First-principles data

Q: What does GGA-PBEsol give for trigonal ZnAs2 (space group No. 164) (keeping the HgAs2 lattice)?
A: The density of states within about 0.2 eV of the Fermi level is 0.322 states/eV per atom and the mean Fermi velocity is 8.321 10⁵ m/s.

Q: What does r²SCAN give for CoGe2 (space group I4/mcm)?
A: The volume is 13.7 Å³/atom.

Q: What does MACE-MPA-0 (machine-learned potential) give for cubic WV4Nb (space group No. 216)?
A: The shear modulus (Hill average) is 95.80 GPa, the Young's modulus (Hill average) is 250.2 GPa, the elastic constant C11 is 325.7 GPa, the elastic constant C12 is 158.9 GPa, the elastic constant C44 is 105.1 GPa and the Poisson's ratio (Hill average) is 0.306.

Task: estimate the GGA-PBEsol result for trigonal V3WN4 (space group No. 156).
Answer: lowest optical phonon at the zone centre (negative if imaginary) 55.43 cm⁻¹, resistivity from phonons at 300 K (along c) 116.2 μΩ cm and electron-phonon coupling constant λ 0.812

Task: estimate the EV93 result for rhombohedral GaIn3Cd2O8 (space group No. 166) (remark: doubtful).
Answer: hole mass (harmonic mean over directions) 1.721 m_e

Q: What does GGA-PBEsol give for monoclinic In2BNAs2 (space group No. 8) (remark: without LO-TO splitting)?
A: The highest zone-center phonon is 962 cm-1.

Q: What does r²SCAN give for orthorhombic perovskite NbKO3 ((010) plane strained biaxially by -0.8%)?
A: The lowest optical phonon at the zone centre (negative if imaginary) is 114.2 cm⁻¹, the mean electronic relative permittivity is 4.903 and the long-wavelength refractive index (mean over directions) is 2.214.
As measured, unstrained NbKO3 (Amm2) has an electronic permittivity of 4.5 (single crystal, at 1060 nm, square of refractive index at 1.06 um) and a refractive index of 2.33 (at 633 nm).

Task: estimate the PET-OMat-S (machine-learned potential) result for trigonal NbHf2C3 (space group No. 164) (remark: without LO-TO splitting).
Answer: highest zone-center phonon 628 cm-1

Q: What does PET-OMat-S (machine-learned potential) give for trigonal Zn2NaKP2 (space group No. 164)?
A: The formation energy is -0.45 eV/atom.

Task: estimate the r2SCAN+rVV10 result for IrPtAg2Cu6 (space group Pm).
Answer: formation energy 0.06 eV/atom

Task: estimate the PET-MAD-S 1.6 (machine-learned potential) result for orthorhombic GaMoHf (space group No. 74) (remark: without LO-TO splitting).
Answer: highest zone-center phonon 314 cm-1

Task: estimate the SOGGA result for orthorhombic AuPtAg10 (space group No. 69) ((100) plane strained biaxially by +3%).
Answer: volume 16.8 Å³/atom

Q: What does HSE give for tetragonal GaZn2CuTe4 (space group No. 121) ((100) plane strained biaxially by +1.6%)?
A: The lowest optical phonon at the zone centre (negative if imaginary) is 58.24 cm⁻¹.

Q: What does r²SCAN give for orthorhombic Ta2O5 (space group No. 65) (initial symmetry P2/m)?
A: The energy relative to the Cmmm structure is 0.00 meV/atom.

Q: What does PET-OMat-S (machine-learned potential) give for tetragonal Zn2CoY3 (space group No. 123)?
A: The shear modulus (Hill average) is 30.80 GPa, the Young's modulus (Hill average) is 79.63 GPa, the elastic constant C11 is 106.8 GPa, the elastic constant C12 is 41.62 GPa, the elastic constant C13 is 46.58 GPa and the elastic constant C33 is 93.75 GPa.

Q: What does r²SCAN give for cubic RhTa3 (space group No. 225) (remark: without LO-TO splitting)?
A: The highest zone-center phonon is 192 cm-1.